Computed values

Task: estimate the r2SCAN with HSE06 band edges result for Al on the C site in Al$_4$CO$_4$ [Cmc2$_1$] (remark: further charges may be stable).
Answer: unpaired electron count at charge +3 0.00, unpaired electron count at charge +2 1, unpaired electron count at charge +1 0.00 and unpaired electron count at charge -1 0.00